We ran rMS-RPBEl on orthorhombic WZrSi₂ in Imm2 and found that its volume is 16.4 Å³ per atom.

We ran rSCAN on trigonal RbKPtC₂ in P3m1 and found that its volume is 24.9 Å³ per atom.

We ran rVV10 on orthorhombic Sc₃VO₄Cl₄ in Fmm2 and found that its volume is 18.1 Å³ per atom.

When tetragonal Sc₃S₄ in I4/mmm (under biaxial strain of +1.6% in the (100) plane) is calculated with AM05, the volume is 19.6 Å³ per atom.